DFT results

A neutral As vacancy (4-fold site) in BaPt2As2 in I4/mmm (30-atom cell, from the pure elements) was studied in MACE-MPA-0 (machine-learned potential), where its formation energy E_f equals 1.08 eV.
Within PBEsol, a (11-20)-oriented film of BaCu2Rh (about 8 Å thick (on the ordered crystal's own axes), with Ag for the outermost Cu) is found to have a density of states N(E) averaged over approximately EF ± 0.2 eV of 0.602 states/eV per atom.
A neutral Zn interstitial in Sr2Au6AgZn in C2/m (30-atom cell) was studied in PBEsol, where its density of states N(E) averaged over approximately EF ± 0.4 eV equals 0.346 states/eV per atom.
Ni4Pd3 in R3m was studied in PBEsol, where its density of states N(E) averaged over approximately EF ± 0.4 eV equals 1.500 states/eV per atom, its spin polarization P close to the Fermi level equals -57.72 % and its maximum local spin moment equals 0.846 Bohr magnetons.
AlIn4PSb4(010) surface in Imm2 (11.2 Å film) was studied in HSE06, where its surface energy γ equals 0.46 J/m².
Within PBEsol, a Cu-on-Ni substitution in Mo4Ni3 in P6/mmm (8.33% Cu) is found to have a density of states N(E) averaged over approximately EF ± 0.4 eV of 1.100 states/eV per atom.
Within HSE06, As2Ba4O(100) surface in I4mm (12.6 Å film) is found to have a calculated minimum direct band gap of 0.356 eV.
Cs4HITe(100) surface in I4mm (8.5 Å film) was studied in PBEsol, where its conduction band minimum below the vacuum level equals 1.77 eV.
Within HSE06, Ru7SSi8 in P1 (close pair) is found to have a calculated E_LUMO − E_HOMO of 0.000 eV.
Within BEEF-vdW, a (110)-oriented film of CoRu2Sc3 (about 9 Å thick ({110} on the underlying cubic axes)) is found to have a density of states N(E) averaged over approximately EF ± 0.2 eV of 0.996 states/eV per atom.
A Pb-on-Ga substitution in Co2GaY2 in C2/m (1 in 6) was studied in BEEF-vdW, where its density of states N(E) averaged over approximately EF ± 0.4 eV equals 0.940 states/eV per atom, its spin polarization P close to the Fermi level equals -20.00 % and its maximum local spin moment equals 0.799 Bohr magnetons.
Within r2SCAN, a neutral Li vacancy in Fr2LiInCl6 in Fm-3m (40-atom cell, from the pure elements) is found to have a formation energy E_f of 4.72 eV.
Within HSE03, Co3FeIn4Ti8 in P1 is found to have a calculated bandgap energy of 0.00 eV.
Within PBEsol, HfNi2Si2Ti in R3m (remark: without LO-TO splitting) is found to have a highest Γ-point phonon frequency of 357 cm⁻¹.
Ir4Ni5(110) surface in I4/mmm (11.0 Å film) was studied in PBEsol, where its density of states N(E) averaged over approximately EF ± 0.2 eV equals 1.678 states/eV per atom.
In substituting for Ag in Pt9AgCu2 in P4/mmm (1 in 4) was studied in r2SCAN, where its energy of substitution equals -1.59 eV.
Within vdW-DF2, the (110) surface of Ti2WCu in P4/mmm (8.9 Å film) is found to have a workfunction of 4.17 eV.
Within LAK, C3Ge3Si4 in Cm is found to have a density of states N(E) averaged over approximately EF ± 0.4 eV of 0.081 states/eV per atom.
CSi6Sn in I212121 was studied in PBEsol (remark: doubtful: the cell and its end members may not have kept one structure), where its enthalpy of mixing ΔH_mix from the P-4m2 end members CSi3 and SnSi3 equals 34.14 meV/atom.
Within PBEsol, CeCoGe3(100) surface in I4mm (4.3 Å film) is found to have a workfunction of 4.41 eV.
Within PBEsol, high-pressure δ-O5V2 is found to have a calculated widest band gap in the vicinity of the Fermi level of 1.317 eV and a calculated E_LUMO − E_HOMO of 1.317 eV. As measured, O5V2 (Pmmn) has a band gap of 2.23 eV.
Within r2SCAN, Al6As4GaInP4 in Imm2 is found to have a directionally averaged hole effective mass (harmonic mean) of 0.274 m₀ and an enthalpy of mixing ΔH_mix from the Amm2 end members InAl3P2As2 and GaAl3P2As2 of 2.440 meV/atom.
V substituting for Nb in Nb4Mo5 in I4/mmm (1 in 12) was studied in PBEsol, where its energy of substitution equals 0.13 eV.
A neutral Sc-on-Rh antisite (14-fold site) in ScRh4Ga3 in R-3m (32-atom cell) was studied in r2SCAN, where its average nearest-neighbor outward relaxation at the defect site equals 0.039 Å and its maximum host-atom displacement equals 0.173 Å.
Co2P2Ti(11-20) surface in P-3m1 (3.6 Å film) was studied in PBEsol+SOC (remark: doubtful), where its workfunction equals 4.78 eV.
Within r2SCAN, a neutral Co-on-Sn antisite in SnCo3Ge2 in P6/mmm (36-atom cell) is found to have a density of states N(E) averaged over approximately EF ± 0.4 eV of 0.497 states/eV per atom, a spin polarization P close to the Fermi level of -11.14 %, a net magnetic moment of the simulation cell (spin only) of 5.157 Bohr magnetons and a maximum local spin moment of 2.411 Bohr magnetons.
Within r2SCAN, a Ga-on-Sn substitution in A15 Mo3Sn in Pm-3n (1 in 8) is found to have an energy of substitution of -0.97 eV.
Within PBEsol, a Pd-on-Cu substitution in Cu4InTb in F-43m (1 in 16) is found to have a unit-cell edge length a of 7.157 Å, a mean distance between the dopant and its 6 nearest neighbours of 2.595 Å and a ΔV/V (per-atom volumes) of 0.994 %.
The (001) surface of Sr2VN3 in C2/c (12.2 Å film) was studied in HSE06, where its calculated minimum direct band gap equals 2.817 eV.
A neutral Sn-on-Sb antisite in As3Cd2SbSn2 in C2 (32-atom cell, from the pure elements) was studied in MACE-MPA-0 (machine-learned potential), where its formation energy E_f equals 0.31 eV.
Within r2SCAN, N substituting for Te (3-fold site) in Mo3Te4 in R-3 (1 in 16) is found to have a unit-cell edge length a of 10.37 Å, a lattice constant c of 11.97 Å, a mean distance between the dopant and its 3 nearest neighbours of 1.934 Å and a ΔV/V (per-atom volumes) of 0.053 %.
Within r2SCAN+rVV10, In3Zr5(110) surface in Fmmm (5.1 Å film) (remark: doubtful: it includes the strain energy of another functional's geometry) is found to have a surface energy γ of 1.58 J/m².